formula & space group & system & theory & remark & substitutional energy [eV] \\
\hline
SrCaAuN & P2$_{1}$/m & point defect $\mathrm{Pb_{Ca}}$, 1 in 8 & PBEsol & doubtful & 1.7 \\
K$_{2}$N$_{2}$F & P-1 & point defect $\mathrm{Si_{N}}$, 1 in 14 & r2SCAN & - & 1.3 \\
MgInGaO4 & Imma & Zn substituting for In, 1 in 4 & HSE06 & doubtful: it includes the strain energy of another functional's geometry & 2.5 \\
infinite-layer CaCuO$_{2}$ & - & point defect $\mathrm{Ta_{Ca}}$, 1 in 8 & HSE06 & doubtful: this method may have relaxed the cell to another structure than the given one & -1.2 \\
Mg$_{2}$SeTe & Cm & point defect $\mathrm{As_{Se}}$ (site 2 of 2), 1 in 12 & PBEsol & - & 2.8 \\
HgZn$_{5}$Se$_{3}$Te$_{3}$ & P3m1 & point defect $\mathrm{S_{Se}}$ (site 2 of 3), 1 in 12 & SOGGA & - & -0.1 \\
D0c Pt$_{3}$Al & - & point defect $\mathrm{Pb_{Al}}$, 1 in 8 & LAK & doubtful: it includes the strain energy of another functional's geometry & 3.2 \\
InGa$_{6}$As$_{7}$ & R3 & point defect $\mathrm{Bi_{As}}$ (site 2 of 3), 1 in 14 & HSE06 & doubtful: it includes the strain energy of another functional's geometry & 1.3 \\
RuCoAl$_{2}$ & P4mm & point defect $\mathrm{Fe_{Co}}$ (site 3 of 3), 1 in 12 & MACE-MPA-0 (machine-learned potential) & - & 0.6 \\
PdZnIn4 & P4/mmm & Sn substituting for In, 1 in 16 & r2SCAN & - & 0.2 \\
wurtzite-stannite copper zinc silicon selenide & - & point defect $\mathrm{Cr_{Si}}$, 1 in 4 & HSE06 & - & 0.8 \\
Sc10Sb3Te3 & P-62m & In substituting for Sc (next to 3 Sb, 2 Sc and 3 Te), 1 in 20 & mBEEF & doubtful: it includes the strain energy of another functional's geometry & 1.5 \\
SrMn$_{2}$Sb$_{2}$ & P-3m1 & point defect $\mathrm{Te_{Sb}}$, 1 in 12 & TM & doubtful: it includes the strain energy of another functional's geometry & -0.4 \\
Fe$_{3}$CoP$_{4}$ & Pm & point defect $\mathrm{Ni_{Co}}$, 1 in 4 & PET-OMat-S (machine-learned potential) & - & 0.3 \\
In3GaSe4 & P-6m2 & S substituting for Se (site 1 of 4), 1 in 24 & PET-OMat-S (machine-learned potential) & doubtful: it includes the strain energy of another functional's geometry & 0.1 \\
chalcopyrite copper gallium telluride & - & point defect $\mathrm{Se_{Cu}}$, 1 in 16 & r2SCAN & - & 2.1 \\
LaFBrI & R3m & S substituting for I, 1 in 7 & HSE06+D3(BJ) & - & 2.5 \\
FeSn2 & I4/mcm & Ti substituting for Fe, 1 in 8 & optB88-vdW & not the ground state; doubtful: it includes the strain energy of another functional's geometry & -0.6 \\
delta′-dititanium nitride & - & point defect $\mathrm{Au_{Ti}}$, 1 in 20 & r2SCAN+SOC & doubtful: it includes the strain energy of another functional's geometry & 3.4 \\
SnSi3 & P3m1 & Al substituting for Sn (site 2 of 2), 1 in 8 & PET-OMAD-S (machine-learned potential) & - & 0.1 \\
NaAg$_{2}$BiBr$_{6}$ & R3 & point defect $\mathrm{Zn_{Na}}$, 1 in 4 & PBEsol & - & 2.9 \\
MgLa2CoC & P4/mmm & Si substituting for C, 1 in 6 & BEEF-vdW & doubtful: it includes the strain energy of another functional's geometry & 0.2 \\
Sc2RuZn4 & P4/nmm & Cu substituting for Zn, 1 in 16 & r2SCAN+rVV10 & - & 0.4 \\
Pt$_{3}$SSe$_{3}$Te$_{2}$ & Cm & point defect $\mathrm{Br_{Te}}$ (site 2 of 2), 1 in 12 & HSE06+D3(BJ) & - & 0.8 \\